Simulation summary

[DFT (r2SCAN)] Ta2Re3Si (P63/mmc): ρ = 16.83 g/cm^3, energy relative to competing phases = 181 meV atom⁻¹, cohesive energy (E_coh) = 7.47 eV atom⁻¹, density of states at the Fermi energy = 0.88 per eV per atom
[DFT (r2SCAN)] Co4Ni5 (I4/mmm): ρ = 9.22 g/cm^3, energy relative to competing phases = 23 meV atom⁻¹, cohesive energy (E_coh) = 4.68 eV atom⁻¹, density of states at the Fermi energy = 0.93 per eV per atom
[r²SCAN+U] HgNiO8Pt3 (R-3m): ρ = 9.43 g/cm^3, energy relative to competing phases = 69 meV atom⁻¹
[r²SCAN+rVV10] Ta8W (I4/mmm): ρ = 17.09 g/cm^3, energy relative to competing phases = 9 meV atom⁻¹, cohesive energy (E_coh) = 8.37 eV atom⁻¹, density of states at the Fermi energy = 1.08 per eV per atom
[DFT (r2SCAN)] SiTiZr (I4/mmm): ρ = 5.22 g/cm^3, cohesive energy (E_coh) = 5.84 eV atom⁻¹, density of states at the Fermi energy = 0.505 per eV per atom
[DFT (r2SCAN)] Zr2ON2 (Ibca): ρ = 5.77 g/cm^3, energy relative to competing phases = 11 meV atom⁻¹, cohesive energy (E_coh) = 7.14 eV atom⁻¹
[DFT (r2SCAN)] Ba3Ga12Ru4 (P4/mmm): ρ = 6.19 g/cm^3, cohesive energy (E_coh) = 3.89 eV atom⁻¹, density of states at the Fermi energy = 0.441 per eV per atom
[DFT (r2SCAN)] Cd30RaS31 (R-3): ρ = 5.93 g/cm^3, energy relative to competing phases = 95 meV atom⁻¹, cohesive energy (E_coh) = 2.78 eV atom⁻¹
[DFT (r2SCAN)] CaGaN3Si (Cc): ρ = 4.13 g/cm^3, energy relative to competing phases = 2 meV atom⁻¹, cohesive energy (E_coh) = 5.17 eV atom⁻¹
[DFT (r2SCAN)] Pt2ZnGa (I4/mmm): ρ = 15.14 g/cm^3, energy relative to competing phases = 57 meV atom⁻¹, cohesive energy (E_coh) = 4.53 eV atom⁻¹, density of states at the Fermi energy = 0.21 per eV per atom
[r²SCAN+rVV10] CdZnS2 (Pmn21): ρ = 4.57 g/cm^3, energy relative to competing phases = 19 meV atom⁻¹, cohesive energy (E_coh) = 3.14 eV atom⁻¹
[DFT (r2SCAN)] O6PbRh3 (Cmcm): ρ = 7.25 g/cm^3, energy relative to competing phases = 67 meV atom⁻¹, cohesive energy (E_coh) = 4.57 eV atom⁻¹, density of states at the Fermi energy = 0.39 per eV per atom
[DFT (r2SCAN)] Y4Hf5N10 (C2/m): ρ = 9.03 g/cm^3, energy relative to competing phases = 19 meV atom⁻¹, cohesive energy (E_coh) = 7.02 eV atom⁻¹, density of states at the Fermi energy = 0.17 per eV per atom
[r²SCAN+rVV10] Bi2Se3 (P63mc): ρ = 7.43 g/cm^3, energy relative to competing phases = -73 meV atom⁻¹, cohesive energy (E_coh) = 3.06 eV atom⁻¹; vs measured: Bi2Se3 (R-3m): density 7.51 g/cm³ (298 K), cohesive energy 2.62 eV per atom (heats of formation)
[DFT (r2SCAN)] Li2Cu2SiTe3Se (Pnma): ρ = 4.93 g/cm^3, energy relative to competing phases = 54 meV atom⁻¹, cohesive energy (E_coh) = 3.29 eV atom⁻¹
[DFT (r2SCAN)] LuN4Pa3 (R-3m): ρ = 13.10 g/cm^3, energy relative to competing phases = 32 meV atom⁻¹, cohesive energy (E_coh) = 7.15 eV atom⁻¹, density of states at the Fermi energy = 0.54 per eV per atom
[r²SCAN+rVV10] Cu2GaPt (P4/mmm): ρ = 12.53 g/cm^3, energy relative to competing phases = 7 meV atom⁻¹, cohesive energy (E_coh) = 4.69 eV atom⁻¹, density of states at the Fermi energy = 0.42 per eV per atom
[DFT (r2SCAN)] EuMg11O36Si12 (Pmm2): ρ = 4.41 g/cm^3, energy relative to competing phases = 291 meV atom⁻¹, cohesive energy (E_coh) = 5.78 eV atom⁻¹
[DFT (r2SCAN)] AlKO2 (R-3m): ρ = 3.65 g/cm^3, energy relative to competing phases = 212 meV atom⁻¹, cohesive energy (E_coh) = 5.13 eV atom⁻¹
[r²SCAN+rVV10] CuSiSr (P63/mmc): ρ = 4.44 g/cm^3, cohesive energy (E_coh) = 4.01 eV atom⁻¹, density of states at the Fermi energy = 0.622 per eV per atom
[r²SCAN+rVV10] As4O8 (C2/c): ρ = 4.06 g/cm^3, energy relative to competing phases = 58 meV atom⁻¹, cohesive energy (E_coh) = 4.15 eV atom⁻¹
[DFT (r2SCAN)] TaSi3 (C222): ρ = 7.61 g/cm^3, cohesive energy (E_coh) = 5.54 eV atom⁻¹, density of states at the Fermi energy = 0.345 per eV per atom
[DFT (r2SCAN)] B4SbTa4 (Immm): ρ = 11.88 g/cm^3, cohesive energy (E_coh) = 7.25 eV atom⁻¹, density of states at the Fermi energy = 0.23 per eV per atom
[r²SCAN+rVV10] Li4CdGe2Te3Se4 (C2): ρ = 4.41 g/cm^3, energy relative to competing phases = 20 meV atom⁻¹, cohesive energy (E_coh) = 3.20 eV atom⁻¹
[r²SCAN+U] CdNiO6Si2 (C2/c): ρ = 4.88 g/cm^3, energy relative to competing phases = -3 meV atom⁻¹
[r²SCAN+rVV10] Mg2P6Se9Zn16 (F222): ρ = 4.88 g/cm^3, cohesive energy (E_coh) = 2.91 eV atom⁻¹
[DFT (r2SCAN)] O6Pb2SbY (C2/c): ρ = 8.27 g/cm^3, energy relative to competing phases = 10 meV atom⁻¹, cohesive energy (E_coh) = 4.98 eV atom⁻¹
[DFT (r2SCAN)] O5SSr6 (C2/m): ρ = 4.68 g/cm^3, energy relative to competing phases = 88 meV atom⁻¹, cohesive energy (E_coh) = 5.13 eV atom⁻¹
[DFT (r2SCAN)] Ca16Hf15O48Te (P1): ρ = 6.85 g/cm^3, energy relative to competing phases = 22 meV atom⁻¹, cohesive energy (E_coh) = 6.88 eV atom⁻¹
[DFT (r2SCAN)] C10Mo13 (Imm2), no spin: ρ = 8.90 g/cm^3, cohesive energy (E_coh) = 6.51 eV atom⁻¹, density of states at the Fermi energy = 0.356 per eV per atom
[DFT (r2SCAN)] C6Cr2FeSb2Te2 (P-3m1): ρ = 5.02 g/cm^3, cohesive energy (E_coh) = 5.22 eV atom⁻¹, density of states at the Fermi energy = 0.213 per eV per atom
[DFT (r2SCAN)] Ni14SiTi (P4/mmm): ρ = 8.68 g/cm^3, energy relative to competing phases = 49 meV atom⁻¹, cohesive energy (E_coh) = 4.83 eV atom⁻¹, density of states at the Fermi energy = 1.23 per eV per atom